With r²SCAN, we obtain for Ge_Mg in rock-salt magnesium oxide (spin magnetic moments of 1 and 0 μB in charge states +1 and 0, respectively) (remark: one charge is never the lowest (negative U); such values missed their lab check) an emission bandwidth at 0 K for electron capture by a center of charge +1 of 0.80 eV and a free-to-bound emission linewidth at 0 K (hole capture in charge state 0) of 0.73 eV.
Calculations on the (V_O + V_O) complex in monoclinic hafnium oxide (O sites with 4 Hf ligands, mean bond length 2.20 Å, and 3 Hf ligands, mean bond length 2.08 Å, net spin moment 1 μB when the charge is +1 and 0 μB when it is 0) with DD-r²SCAN (remark: the host also self-traps holes; such values missed their lab check) yield a free-to-bound emission linewidth at 0 K (hole capture in charge state 0) of 0.44 eV.
With DD-r²SCAN, we obtain for Os on Ga's site in beta-Ga2O3 in C2/m (on the Ga site with 6 O neighbours at a mean 2.00 Å, net spin 3 μB at charge +2 and 2 μB at charge +1) (remark: the host also self-traps holes; such values missed their lab check) a free-to-bound emission linewidth at 0 K (hole capture in charge state +1) of 0.54 eV.
With HISS, we obtain for S_O in ordered Hf0.5Zr0.5O2 in Pc, #7 (O position, neighbour shell 2 Hf + 2 Zr averaging 2.19 Å, spin moment 0 μB at q = +6, 1 μB at q = +5) (remark: it has rearranged away from the named sites; one charge is never the lowest (negative U); an unsure charge correction; a lower structure may be missing; such values missed their lab check) an emission bandwidth at 0 K for electron capture by a center of charge +6 of 0.42 eV.
With HISS, we obtain for the (V_Ga + Ge_Ga) complex in wurtzite gallium nitride (spin magnetic moments of 2 and 1 μB in charge states 0 and -1, respectively) (remark: such values missed their lab check) an emission bandwidth at 0 K for electron capture by a center of charge 0 of 0.45 eV and a free-to-bound emission linewidth at 0 K (hole capture in charge state -1) of 0.43 eV.
Calculations on H_i in zinc-blende boron arsenide (spin state with total moment 1 μB for defect charge 0 and 0 μB for defect charge -1, metastable form of the defect at charge -1) with r²SCAN (remark: such values missed their lab check) yield a free-to-bound emission linewidth at 0 K (hole capture in charge state -1) of 0.14 eV.
With HISS, we obtain for V_Al in cubic aluminum arsenide (spin magnetic moments of 2 and 1 μB in charge states -1 and -2, respectively) (remark: the spin is unsure; such values missed their lab check) an emission bandwidth at 0 K for electron capture by a center of charge -1 of 0.18 eV and a free-to-bound emission linewidth at 0 K (hole capture in charge state -2) of 0.16 eV.
With r²SCAN, we obtain for B on Al's site next to interstitial H in wurtzite AlN in P63mc (net spin 1 μB at charge 0 and 0 μB at charge -1, in a metastable form at charge 0) (remark: one charge is never the lowest (negative U); such values missed their lab check) an emission bandwidth at 0 K for electron capture by a center of charge 0 of 0.58 eV and a free-to-bound emission linewidth at 0 K (hole capture in charge state -1) of 0.50 eV.
Calculations on Ag_Ga in CuAu-I ordered In0.5Ga0.5As (spin magnetic moments of 0 and 1 μB in charge states 0 and -1, respectively) with r²SCAN (remark: the spin is unsure; such values missed their lab check) yield an emission bandwidth at 0 K for electron capture by a center of charge 0 of 0.07 eV.
With HISS, we obtain for a vanadium substitutional in C (carbon) in Fd-3m, #227 (spin magnetic moments of 1 and 2 μB in charge states 0 and -1, respectively) (remark: such values missed their lab check) an emission bandwidth at 0 K for electron capture by a center of charge 0 of 0.18 eV and a free-to-bound emission linewidth at 0 K (hole capture in charge state -1) of 0.17 eV.
Calculations on Sb on Zr's site in monoclinic ZrO2 in P21/c (net spin 1 μB at charge 0 and 0 μB at charge -1) with DD-r²SCAN (remark: one charge is never the lowest (negative U); the host also self-traps holes; such values missed their lab check) yield a free-to-bound emission linewidth at 0 K (hole capture in charge state -1) of 0.53 eV.
Calculations on Mg on Al's site next to a vacancy of O in alpha-Al2O3 in R-3c (net spin 1 μB at charge 0 and 0 μB at charge -1) with r²SCAN (remark: such values missed their lab check) yield an emission bandwidth at 0 K for electron capture by a center of charge 0 of 0.76 eV and a free-to-bound emission linewidth at 0 K (hole capture in charge state -1) of 0.79 eV.
Calculations on the (Si_C + Mg_Si) complex in 4H-silicon carbide (kk configuration on the C and Si sublattices, M = 2 μ_B (q = +2) and 1 μ_B (q = +1), metastable structure at q = +1) with HISS (remark: one charge is never the lowest (negative U); it has rearranged away from the named sites; such values missed their lab check) yield an emission bandwidth at 0 K for electron capture by a center of charge +2 of 0.36 eV and a free-to-bound emission linewidth at 0 K (hole capture in charge state +1) of 0.39 eV.
Calculations on Mn on B's site in BN in F-43m (net spin 2 μB at charge +2 and 1 μB at charge +1) with HISS (remark: such values missed their lab check) yield an emission bandwidth at 0 K for electron capture by a center of charge +2 of 0.54 eV.
With DD-r²SCAN, we obtain for C on Si's site next to a vacancy of Ge in zinc-blende SiGe in F-43m (an ordered alloy, net spin 0 μB at charge 0 and 1 μB at charge -1) (remark: the same atoms are lower as another defect; the spin is unsure; may be a broken-symmetry spin state; such values missed their lab check) a free-to-bound emission linewidth at 0 K (hole capture in charge state -1) of 0.05 eV.
With DD-r²SCAN, we obtain for Tc_In in zinc-blende indium phosphide in F-43m, #216 (spin magnetic moments of 2 and 1 μB in charge states +2 and +1, respectively) (remark: such values missed their lab check) an emission bandwidth at 0 K for electron capture by a center of charge +2 of 0.12 eV.
With HISS, we obtain for the (Pt_Si + As_Si) complex in diamond cubic silicon in Fd-3m, #227 (spin magnetic moments of 0 and 1 μB in charge states +1 and 0, respectively) (remark: such values missed their lab check) an emission bandwidth at 0 K for electron capture by a center of charge +1 of 0.12 eV and a free-to-bound emission linewidth at 0 K (hole capture in charge state 0) of 0.13 eV.
Calculations on P on Se's site in 2H-WSe2 in P63/mmc (net spin 1 μB at charge 0 and 0 μB at charge -1) with HSE06 (remark: such values missed their lab check) yield an emission bandwidth at 0 K for electron capture by a center of charge 0 of 0.07 eV and a free-to-bound emission linewidth at 0 K (hole capture in charge state -1) of 0.04 eV.
Calculations on Mg_Ge in alpha-quartz germanium dioxide in P3121, #152 (spin magnetic moments of 1 and 0 μB in charge states +1 and 0, respectively) with DD-r²SCAN (remark: it has rearranged away from the named sites; the same atoms are lower as another defect; such values missed their lab check) yield an emission bandwidth at 0 K for electron capture by a center of charge +1 of 0.62 eV and a free-to-bound emission linewidth at 0 K (hole capture in charge state 0) of 0.60 eV.
Calculations on Se on Zn's site in zinc-blende ZnSe in F-43m (net spin 1 μB at charge +1 and 0 μB at charge 0) with DD-r²SCAN (remark: such values missed their lab check) yield an emission bandwidth at 0 K for electron capture by a center of charge +1 of 0.25 eV and a free-to-bound emission linewidth at 0 K (hole capture in charge state 0) of 0.14 eV.
With r²SCAN, we obtain for Cr_Cd in zinc-blende cadmium telluride in F-43m, #216 (spin magnetic moments of 3 and 4 μB in charge states +1 and 0, respectively) (remark: such values missed their lab check) an emission bandwidth at 0 K for electron capture by a center of charge +1 of 0.09 eV.
With HISS, we obtain for La_Ca in fluorite calcium fluoride (spin state with total moment 1 μB for defect charge 0 and 0 μB for defect charge -1, metastable form of the defect at charge 0) (remark: a lower electronic state was found; such values missed their lab check) a free-to-bound emission linewidth at 0 K (hole capture in charge state -1) of 0.57 eV.
Calculations on the (H_i + V_Zn) complex in B4 zinc oxide (spin magnetic moments of 1 and 0 μB in charge states 0 and -1, respectively) with HISS (remark: such values missed their lab check) yield an emission bandwidth at 0 K for electron capture by a center of charge 0 of 0.48 eV.
Calculations on Sn_Hf in hafnon (hafnium silicate) (spin magnetic moments of 1 and 0 μB in charge states -1 and -2, respectively) with HSE06 (remark: one charge is never the lowest (negative U); such values missed their lab check) yield an emission bandwidth at 0 K for electron capture by a center of charge -1 of 0.63 eV and a free-to-bound emission linewidth at 0 K (hole capture in charge state -2) of 0.61 eV.